When TiTaSi4 (Amm2) (-0.75% biaxial strain in the (001) plane) is calculated with DFT (PBEsol), the density of states within about 0.2 eV of the Fermi level is 0.427 states/eV per atom, the energy relative to the unstrained cell is 1.840 meV/atom and the mean in-plane stress, positive in tension is -2.612 GPa. We ran r2SCAN meta-GGA on Sn3Si2GeO12 (P2) (at 2.5 GPa) and found that its volume is 13.1 Å³ per atom. Experiment gives AlPd (Pm-3m) a = 3.043 Å (CsCl type, high-temperature modification, X-ray diffraction) and a density of 7.812 g/cm³ (cubic, phase stable above 1128 K, X-ray). When B2 AlPd (Pm-3m) is calculated with DFT (PBEsol), the lattice constant a is 3.043 Å, the density is 7.864 g/cm³, the mean distance to the nearest neighbour is 2.635 Å, the shortest distance from Pd to its first shell of neighbours is 2.635 Å and the longest distance from Pd to its first shell of neighbours is 2.635 Å. When tetragonal Ruddlesden-Popper Sr3Hf2O7 (biaxial ε∥ = -0.8%, (001) plane) is calculated with r2SCAN meta-GGA, the volume is 14.5 Å³ per atom. We ran r2SCAN meta-GGA on Mg4P2Se (P4/mmm) and found that its density of states within about 0.2 eV of the Fermi level is 0.404 states/eV per atom. When BaGe6N8 (Imm2) is calculated with PET-MAD-S 1.6 (machine-learned potential) (remark: without LO-TO splitting), the highest zone-center phonon is 901 cm⁻¹. We ran DFT (PBEsol) on B3P2As (P3m1) and found that its formation energy is -0.28 eV per atom. We ran DFT (PBEsol) on an ultrathin sheet of InCr3O4Cl4 (ε_biax = +0.75% in plane) (remark: doubtful) and found that its electron affinity is 4.65 eV. We ran AM05 on AlBN2 (P3m1) (remark: without LO-TO splitting) and found that its highest zone-center phonon is 1021 cm⁻¹. When ScInAlN3 (I4mm) is calculated with DFT (PBEsol) (remark: doubtful), the electron effective mass is 0.30 electron masses. We ran PET-OMAD-S+D3(BJ) (machine-learned potential) on FeOCl-type TiNBr (biaxial ε∥ = +0.75%, (001) plane) and found that its lowest optical phonon at the zone centre (negative if imaginary) is 71.65 cm⁻¹. We ran DFT (PBEsol) on CaZrPd4Bi2 (R-3m) (P = 8 GPa) and found that its density of states within about 0.2 eV of the Fermi level is 0.267 states/eV per atom. When In4GaAlN6 (P3m1) (-1% axial strain in the [11-20] direction) is calculated with DFT-LDA, the electron effective mass is 0.07 electron masses. When LuTaO4 (P-4m2) is calculated with r2SCAN meta-GGA, the formation energy is -3.33 eV per atom. When CdPtCl6 (R-3) is calculated with HSE06@PBE, the calculated band gap is 2.68 eV. We ran PBE+D3(BJ) on NbWS3Te (Pm) (biaxial ε∥ = +0.5%, (001) plane) and found that its volume is 19.6 Å³ per atom. We ran MS2 on Li2MgSn (Fm-3m) (on the lattice of Li2MgPb) and found that its density of states within about 0.2 eV of the Fermi level is 0.246 states/eV per atom and its mean Fermi velocity is 7.989 10⁵ m/s. When TiAlC2 (P4/mmm) is calculated with DFT (PBE), the lowest optical phonon at the zone centre (negative if imaginary) is 217.0 cm⁻¹. When Ga2AlAs3 (P-4m2) ((110)-plane biaxial strain: +4.5%, cell clamped out of plane) is calculated with r2SCAN0, the calculated smallest direct gap is 1.738 eV. When LiH (Fm-3m) (-1.6% uniaxial strain along [111]) is calculated with GW (G₀W₀@LDA), the calculated smallest direct gap is 4.615 eV. When Ba2SnMnO6 (P4/mmm) is calculated with BLYP (remark: not the ground state), the density of states at the Fermi level is 0.161 states/eV per atom, the spin polarisation near the Fermi level is 99.94 % and the largest spin moment on one atom is 2.676 μB. We ran DFT (PBE) on IrCo2NiGe2 (P-4m2) and found that its formation energy is -0.06 eV per atom. When Ag4CuInSn2 (Pm) (biaxial ε∥ = -2%, (010) plane) is calculated with PET-OMat-S (machine-learned potential), the volume is 19.7 Å³ per atom. When ZrCo6Ge6 (P6/mmm) (biaxial ε∥ = -0.8%, (11-20) plane) is calculated with PET-OMAD-S (machine-learned potential), the energy relative to the unstrained cell is 2.045 meV/atom and the mean in-plane stress, positive in tension is -3.247 GPa.